DFT results

[r²SCAN+rVV10] (0001) surface of β-Si₃N₄ terminated by F (6.0 nm⁻²) and NH (6.0 nm⁻²), etch step (*N)2(*NH)SiF + HF(g) + H2O(g) → (*N)(*NH)SiF2 + *NH + H2O(g) (HF breaking the Si-N back bond (to *N), with H2O as the proton's relay), 1.50 nm² cell (remark: not checked against measurements): total adsorption energy of the two co-adsorbed reactants (negative for exothermic adsorption) = -1.06 eV, relative energy of the separated products (separated reactants = 0) = 0.01 eV, ΔE on going from isolated reactants to isolated products at the preferred site among those tested = -0.34 eV, adsorbed product complex energy with respect to the isolated reactants = -0.46 eV
[rev-vdW-DF2//r²SCAN+rVV10] α-cristobalite SiO₂(101) surface with 4.9 single silanol groups/nm², reaction O-H* + Si(OEt)4 + H2O → O-Si(OEt)3* + EtOH + H2O (first ligand exchange), 1.63 nm² cell (remark: not checked against measurements): E_coads of both molecules prior to reaction, negative for binding = -1.96 eV, ΔE from infinitely separated reactants to infinitely separated products = -0.77 eV, final-state energy with the by-product desorbed, referenced to the isolated reactants (best site found) = -0.97 eV, reaction energy ΔE from non-interacting reactants to adsorbed products, desorption not included = -1.82 eV, desorption energy of the two gas-phase products = 1.05 eV